First-principles data

Compound & System & Functional & Remark & Result \\
\hline
HCOOH adsorbed on bare MgO(100) & coverage 0.71 per nm², intact & r2SCAN+rVV10 & at best metastable, as a reacted form is lower in r2SCAN+rVV10 & E$_{def}$,surf 0.82 eV; deformation energy of the adsorbate 1.87 eV; interaction energy (E$_{int}$) of the distorted fragments, adsorbate and surface -3.32 eV; dispersion component of the adsorption energy from the nonlocal correlation functional -0.21 eV; change in vibrational zero-point energy (ZPE) due to adsorption 0.07 eV; highest adsorbate harmonic frequency 3763 1/cm \\
benzotriazole adsorbed on α-cristobalite SiO2(101) with 2.4 OSiMe3 and 2.4 OH per nm² & coverage 0.61 per nm², intact & r2SCAN+rVV10 & distant slab atoms move, so it may depend on the cell's size; one of several forms of this termination & E$_{def}$,surf 0.27 eV; deformation energy of the adsorbate 0.02 eV; interaction energy (E$_{int}$) of the distorted fragments, adsorbate and surface -1.33 eV; dispersion component of the adsorption energy from the nonlocal correlation functional -0.47 eV \\
RuO$_{4}$/r-TiO$_{2}$(110) (clean) & molecularly adsorbed at 0.87 per nm² & r2SCAN+rVV10 & - & E$_{def}$,surf 0.08 eV; deformation energy of the adsorbate 0.02 eV; interaction energy (E$_{int}$) of the distorted fragments, adsorbate and surface -1.15 eV; dispersion component of the adsorption energy from the nonlocal correlation functional -0.37 eV; change in vibrational zero-point energy (ZPE) due to adsorption 0.02 eV; highest adsorbate harmonic frequency 998 1/cm \\
NH3 adsorbed on GaN(10-10), with one NH2 on each top Ga and one H on each top N & coverage 1.01 per nm², intact & r2SCAN+rVV10 & - & E$_{def}$,surf 0.04 eV; deformation energy of the adsorbate 0.00 eV; interaction energy (E$_{int}$) of the distorted fragments, adsorbate and surface -0.45 eV; dispersion component of the adsorption energy from the nonlocal correlation functional -0.11 eV; change in vibrational zero-point energy (ZPE) due to adsorption 0.06 eV; highest adsorbate harmonic frequency 3570 1/cm \\
clean NiAl(110) with adsorbed CH$_{2}$F$_{2}$ & molecularly adsorbed at 1.08 per nm² & r2SCAN+rVV10 & - & E$_{def}$,surf 0.00 eV; deformation energy of the adsorbate 0.00 eV; interaction energy (E$_{int}$) of the distorted fragments, adsorbate and surface -0.25 eV; dispersion component of the adsorption energy from the nonlocal correlation functional -0.14 eV; change in vibrational zero-point energy (ZPE) due to adsorption 0.01 eV; highest adsorbate harmonic frequency 3104 1/cm \\
Ta(NMe2)5 adsorbed on 4H-SiC(0001), with one OH on each top Si atom & molecularly adsorbed at 1.02 per nm² & r2SCAN+rVV10 & an idealized termination & E$_{def}$,surf 0.01 eV; deformation energy of the adsorbate 0.06 eV; interaction energy (E$_{int}$) of the distorted fragments, adsorbate and surface -0.80 eV; dispersion component of the adsorption energy from the nonlocal correlation functional -0.69 eV \\
GeH$_{4}$ adsorbate on a fluorinated m-HfO$_{2}$($\bar{1}$11) slab, 18.3 F atoms/nm² & molecularly adsorbed at 0.76 per nm² & r2SCAN+rVV10 & the surface is metastable, as it has a lower form & E$_{def}$,surf 0.12 eV; deformation energy of the adsorbate 0.03 eV; interaction energy (E$_{int}$) of the distorted fragments, adsorbate and surface -0.47 eV; dispersion component of the adsorption energy from the nonlocal correlation functional -0.21 eV; change in vibrational zero-point energy (ZPE) due to adsorption 0.05 eV; highest adsorbate harmonic frequency 2209 1/cm \\
TaCl5 adsorbed on bare Cu(111) & coverage 1.14 per nm², intact & r2SCAN+rVV10 & - & E$_{def}$,surf 0.18 eV; deformation energy of the adsorbate 1.68 eV; interaction energy (E$_{int}$) of the distorted fragments, adsorbate and surface -3.45 eV; dispersion component of the adsorption energy from the nonlocal correlation functional -0.79 eV; change in vibrational zero-point energy (ZPE) due to adsorption 0.00 eV; highest adsorbate harmonic frequency 349 1/cm \\
SiH4 adsorbed on InP(100)-(2×2), ending in P dimers with one H each & coverage 0.72 per nm², intact & r2SCAN+rVV10 & - & E$_{def}$,surf 0.00 eV; deformation energy of the adsorbate 0.00 eV; interaction energy (E$_{int}$) of the distorted fragments, adsorbate and surface -0.29 eV; dispersion component of the adsorption energy from the nonlocal correlation functional -0.17 eV; change in vibrational zero-point energy (ZPE) due to adsorption 0.03 eV; highest adsorbate harmonic frequency 2253 1/cm \\
O atom adsorbed on the clean Au(111) surface & surface coverage 0.86 /nm² & r2SCAN+rVV10 & the real surface's reconstruction is left out & E$_{def}$,surf 0.29 eV; interaction energy (E$_{int}$) of the distorted fragments, adsorbate and surface -3.43 eV; dispersion component of the adsorption energy from the nonlocal correlation functional -0.14 eV; change in vibrational zero-point energy (ZPE) due to adsorption 0.06 eV; highest adsorbate harmonic frequency 353 1/cm \\
MgCp2 adsorbed on hydroxylated wurtzite ZnO(10-10), with 3.0 terminal OH, 3.0 bridging OH and 3.0 H2O per nm² & molecularly adsorbed at 0.75 per nm² & r2SCAN+rVV10 & partly dissociated, with a bond stretched by over 18%; the gap nearly closes, so it's sensitive to the cell and method; a bond of the surface opens & E$_{def}$,surf 1.30 eV; deformation energy of the adsorbate 2.44 eV; interaction energy (E$_{int}$) of the distorted fragments, adsorbate and surface -5.06 eV; dispersion component of the adsorption energy from the nonlocal correlation functional -0.60 eV \\
MoF6 adsorbed on diamond(100)-(2×1), with one H on each dimer atom & coverage 0.99 per nm², intact & r2SCAN+rVV10 & the gap nearly closes, so it's sensitive to the cell and method & E$_{def}$,surf 0.00 eV; deformation energy of the adsorbate 0.06 eV; interaction energy (E$_{int}$) of the distorted fragments, adsorbate and surface -0.62 eV; dispersion component of the adsorption energy from the nonlocal correlation functional -0.22 eV \\